Simulation summary

tetragonal Sc3TiRu4 in P4/mmm, 99Ru Mössbauer spectroscopy
functional: r2SCAN meta-GGA
mean isomer shift against Ru metal: -0.08 mm/s

tetragonal Zr2Ru5B2Sb in P4/mbm, 99Ru Mössbauer spectroscopy
functional: r2SCAN meta-GGA
mean isomer shift against Ru metal: -0.32 mm/s

orthorhombic MnRu2 in Cmcm, 99Ru Mössbauer spectroscopy
functional: r2SCAN meta-GGA
mean isomer shift against Ru metal: 0.01 mm/s

Ru5Rh in Amm2, 99Ru Mössbauer spectrum
functional: r2SCAN meta-GGA
mean isomer shift against Ru metal: 0.02 mm/s

Sc2ZrRu3 in P-3m1, 99Ru Mössbauer spectrum
functional: r2SCAN meta-GGA
mean isomer shift against Ru metal: -0.09 mm/s

triclinic LiRu2(P2O7)2 in P-1, 99Ru Mössbauer spectroscopy
functional: r2SCAN meta-GGA
mean isomer shift against Ru metal: -0.49 mm/s

Ru2O3F3 in R-3, 99Ru Mössbauer spectrum
functional: r2SCAN meta-GGA
mean isomer shift against Ru metal: -0.18 mm/s

tetragonal V4WRu5 in P4/mmm, 99Ru Mössbauer spectroscopy
functional: r2SCAN meta-GGA
mean isomer shift against Ru metal: 0.07 mm/s

orthorhombic CrRu6Al5 in Cmmm, 99Ru Mössbauer spectroscopy
functional: r2SCAN meta-GGA
mean isomer shift against Ru metal: -0.32 mm/s

CaYRu2Si4 in Pm, 99Ru Mössbauer spectrum
functional: r2SCAN meta-GGA
mean isomer shift against Ru metal: -0.25 mm/s

MgRu3B4 in Cmcm, 99Ru Mössbauer spectrum
functional: r2SCAN meta-GGA
mean isomer shift against Ru metal: -0.17 mm/s

orthorhombic Ta3Ru4Zn in Pmmm, 99Ru Mössbauer spectroscopy
functional: r2SCAN meta-GGA
mean isomer shift against Ru metal: -0.15 mm/s

HfTa4Ru5 in P4/mmm, 99Ru Mössbauer spectrum
functional: r2SCAN meta-GGA
mean isomer shift against Ru metal: 0.00 mm/s

Nb2FeRuAs2 in Pm, 99Ru Mössbauer spectrum
functional: r2SCAN meta-GGA
mean isomer shift against Ru metal: -0.21 mm/s

orthorhombic La2Ru4IrB4 in Fmmm, 99Ru Mössbauer spectroscopy
functional: r2SCAN meta-GGA
mean isomer shift against Ru metal: -0.14 mm/s

tetragonal Zr5Ru4Zn in P4/mmm, 99Ru Mössbauer spectroscopy
functional: r2SCAN meta-GGA
mean isomer shift against Ru metal: -0.02 mm/s

tetragonal LiTa2Ru3 in P4/mmm, 99Ru Mössbauer spectroscopy
functional: r2SCAN meta-GGA
mean isomer shift against Ru metal: -0.05 mm/s

orthorhombic Nb2Ru5Si in Pbam, 99Ru Mössbauer spectroscopy
functional: r2SCAN meta-GGA
mean isomer shift against Ru metal: -0.13 mm/s

orthorhombic Er3Ru4Si12 in Cmce, 99Ru Mössbauer spectroscopy
functional: r2SCAN meta-GGA
mean isomer shift against Ru metal: -0.27 mm/s

orthorhombic Mn5Ru6Ge in Cmmm, 99Ru Mössbauer spectroscopy
functional: r2SCAN meta-GGA
mean isomer shift against Ru metal: -0.21 mm/s

Sc7Ru3 in C2/m, 99Ru Mössbauer spectrum
functional: r2SCAN meta-GGA
mean isomer shift against Ru metal: 0.05 mm/s

TiRuB in Pbam, 99Ru Mössbauer spectrum
functional: r2SCAN meta-GGA
mean isomer shift against Ru metal: -0.06 mm/s

orthorhombic V3Ru5 in Cmmm, 99Ru Mössbauer spectroscopy
functional: r2SCAN meta-GGA
mean isomer shift against Ru metal: 0.06 mm/s

Zr5Ru4Rh in P4/mmm, 99Ru Mössbauer spectrum
functional: r2SCAN meta-GGA
mean isomer shift against Ru metal: -0.05 mm/s

Y3NbRu4 in P4/mmm, 99Ru Mössbauer spectrum
functional: r2SCAN meta-GGA
mean isomer shift against Ru metal: -0.12 mm/s

Gd3Ru4Si12 in Cmce, 99Ru Mössbauer spectrum
functional: r2SCAN meta-GGA
mean isomer shift against Ru metal: -0.29 mm/s

triclinic La4MgRu2 in P1, 99Ru Mössbauer spectroscopy
functional: r2SCAN meta-GGA
mean isomer shift against Ru metal: 0.04 mm/s

monoclinic Ba2Ti3Ru4O18 in P21/c, 99Ru Mössbauer spectroscopy
functional: r2SCAN meta-GGA
mean isomer shift against Ru metal: 0.05 mm/s

tetragonal Hf5MoRu4 in P4/mmm, 99Ru Mössbauer spectroscopy
functional: r2SCAN meta-GGA
mean isomer shift against Ru metal: -0.10 mm/s

tetragonal Ru5Pt4 in I4/mmm, 99Ru Mössbauer spectroscopy
functional: r2SCAN meta-GGA
mean isomer shift against Ru metal: -0.16 mm/s

tetragonal Ru3Al2Sn in P4/mmm, 99Ru Mössbauer spectroscopy
functional: r2SCAN meta-GGA
mean isomer shift against Ru metal: -0.53 mm/s

monoclinic LaYRu2Sn2 in Cm, 99Ru Mössbauer spectroscopy
functional: r2SCAN meta-GGA
mean isomer shift against Ru metal: -0.37 mm/s